Calculated properties

* gas-phase dissociative ionization e⁻ + Y(NH2)(OiPr)2 → Y(OiPr)2⁺ + NH2 + 2 e⁻: PBE0-D3(BJ)//ωB97X-D3(BJ) (remark: not checked against measurements) minimum energy thermochemically required for the reaction at 0 K 9.18 eV